r²SCAN+rVV10 gives K2MgPaS4 in P2/m a μ_Pa of 0.92 Bohr magnetons.
r²SCAN+U predicts that Cs2UMo3O12 in P2/c has a μ_U of 0.14 Bohr magnetons.